When Sc5SiSe3S in Cm is calculated with r²SCAN, the V/N is 19.9 Å³ per atom.

We ran BLYP on the Ti4Nb2Mo (001) surface in No. 2 (18.1 Å film) (remark: doubtful: it includes the strain energy of another functional's geometry) and found that its surface energy per unit area is 1.76 J/m2.

We ran mBEEF on neutral interstitial B in Ta2Pd in No. 129 (24-atom cell, Ta-rich) (remark: doubtful: it includes the strain energy of another functional's geometry) and found that its formation enthalpy is 0.24 eV.

We ran LDA on the In3Ga2As4Sb (010) surface in No. 8 (4.2 Å film) (remark: doubtful: it includes the strain energy of another functional's geometry) and found that its surface energy per unit area is 0.56 J/m2.

When the AlB2-type YSi2 (10-11) surface (13.1 Å film) is calculated with HISS, the DOS within ~0.2 eV of EF is 0.454 states/eV per atom.

When the (11-20) surface of KCdSbCl6 in P312 (3.4 Å film) is calculated with N12-SX, the ionization potential (IP) is 7.19 eV.

When Hf3Te2 in I4/mmm is calculated with LDA (remark: doubtful: it includes the strain energy of another functional's geometry), the formation energy from the elements is -0.62 eV/atom.

When the (0001) surface of CoCu in R-3m (16.4 Å film) is calculated with PBEsol, the E_vac − EF is 5.09 eV.

We ran r²SCAN+SOC on the Nb2Se (100) surface in No. 12 (6.9 Å film) (remark: doubtful: it includes the strain energy of another functional's geometry) and found that its surface energy per unit area is 1.00 J/m2.

When Mn6FeCo5 in No. 71 is calculated with PBEsol, the polycrystalline longitudinal sound velocity is 6.636 km/s, the transverse sound velocity vt of the polycrystalline aggregate is 3.600 km/s and the Debye temperature from elastic wave velocities is 537.5 K.

When a (100)-oriented film of Rh4Ni5 (about 8 Å thick ({110} on the underlying cubic axes), with Co for the outermost Ni) is calculated with r²SCAN, the DOS within ~0.2 eV of EF is 1.024 states/eV per atom, the electron spin polarization in an energy window around EF is -56.49 % and the largest local spin magnetic moment μ_spin is 2.221 Bohr magnetons.

When a Fe-on-As substitution (6-fold site) in alpha-As2Te3 (1 in 12) is calculated with vdW-DF-C09 (remark: doubtful: the moment doesn't fit the electron count, so bands are partly filled on this k-mesh), the total spin moment ms of the cell is 3.464 Bohr magnetons and the largest local spin magnetic moment μ_spin is 2.869 Bohr magnetons.